one adsorbed Nb atom on an Rh(110) substrate; DFT (PBEsol) (remark: the same calculation in r2SCAN+rVV10 missed its lab check on metal adatoms; the adatom is metastable, as it's lower once it enters or rearranges the surface); adatom adsorption energy E$_{ads}$ (gas-phase atom as zero, negative if bound): -8.324 eV
a single B adatom on Cu(100); RPBE (remark: not checked against measurements); adatom adsorption energy E$_{ads}$ (gas-phase atom as zero, negative if bound): -4.987 eV
a single Al adatom on Al(111) with Zr in a quarter of its top layer; r2SCAN+rVV10 (remark: this method missed its lab check on metal adatoms; the added element's arrangement is assumed); adatom adsorption energy E$_{ads}$ (gas-phase atom as zero, negative if bound): -2.789 eV
one adsorbed Mn atom on an Au(111) substrate; RPBE (remark: the same calculation in r2SCAN+rVV10 missed its lab check on metal adatoms); adatom adsorption energy E$_{ads}$ (gas-phase atom as zero, negative if bound): -2.164 eV
single Hf atom adsorbed on Ru(0001) with a monolayer of H in the fcc hollow sites; r2SCAN+rVV10 (remark: this method missed its lab check on metal adatoms; the adatom is metastable, as it's lower once it enters or rearranges the surface); adatom adsorption energy E$_{ads}$ (gas-phase atom as zero, negative if bound): -5.794 eV
lone Sn adatom on an octahedrally coordinated (1T) ZrS$_{2}$ monolayer; rev-vdW-DF2 (remark: the same calculation in r2SCAN+rVV10 missed its lab check on metal adatoms); adatom adsorption energy E$_{ads}$ (gas-phase atom as zero, negative if bound): -2.770 eV
lone osmium adatom on monolayer WSe$_{2}$; r2SCAN+rVV10 (remark: this method missed its lab check on metal adatoms; the adatom is metastable, as it's lower once it enters or rearranges the surface); adatom adsorption energy E$_{ads}$ (gas-phase atom as zero, negative if bound): -2.104 eV
lone indium adatom on a hexagonal BN monolayer; rev-vdW-DF2 (remark: the same calculation in r2SCAN+rVV10 missed its lab check on metal adatoms); adatom adsorption energy E$_{ads}$ (gas-phase atom as zero, negative if bound): -0.294 eV
lone Sn adatom on an octahedrally coordinated (1T) HfS$_{2}$ monolayer; rev-vdW-DF2 (remark: the same calculation in r2SCAN+rVV10 missed its lab check on metal adatoms); adatom adsorption energy E$_{ads}$ (gas-phase atom as zero, negative if bound): -2.325 eV
single Si adatom on Si(100)-(2×1), with one H on each dimer atom; HSE06+D3(BJ)//r2SCAN+rVV10 (remark: not checked against measurements; the adatom is metastable, as it's lower once it enters or rearranges the surface; it has partly or wholly broken a bond of the surface); adatom adsorption energy E$_{ads}$ (gas-phase atom as zero, negative if bound): -2.873 eV
isolated Pt adatom on W(110) under 3% biaxial tensile strain; r2SCAN+rVV10 (remark: this method missed its lab check on metal adatoms); adatom adsorption energy E$_{ads}$ (gas-phase atom as zero, negative if bound): -6.987 eV
single adatom of W on Mo(110) with one quarter of its top-layer sites taken by Ti; DFT (PBEsol) (remark: the same calculation in r2SCAN+rVV10 missed its lab check on metal adatoms; the added element's arrangement is assumed); adatom adsorption energy E$_{ads}$ (gas-phase atom as zero, negative if bound): -7.314 eV